Calculated properties

Task: estimate the GGA-PBEsol result for the Ru-Pt-Ni-Al compound Ru<sub>4</sub>Pt<sub>2</sub>NiAl<sub>7</sub> (space group C2/m).
Answer: lowest optical-branch frequency at the BZ center (negative for an imaginary mode) 115.7 cm⁻¹

Q: What does GGA-PBEsol give for the beryllium manganese oxide BeMnO<sub>2</sub> (space group I-42d) (remark: not the ground state)?
A: The lowest optical-branch frequency at the BZ center (negative for an imaginary mode) is 178.6 cm⁻¹.

Q: What does MACE-MPA-0 (machine-learned potential) give for VBAsO (space group P4/nmm)?
A: The lowest optical-branch frequency at the BZ center (negative for an imaginary mode) is -128.1 cm⁻¹.

Task: estimate the PET-OMAD-S (machine-learned potential) result for InAl<sub>6</sub>P<sub>2</sub>As<sub>5</sub> (space group Imm2).
Answer: lowest optical-branch frequency at the BZ center (negative for an imaginary mode) 45.71 cm⁻¹